Computed values

- CuIr3 (Cmmm), -2.4% uniaxial strain along [100]: TASK computed electronic band gap 0.00 eV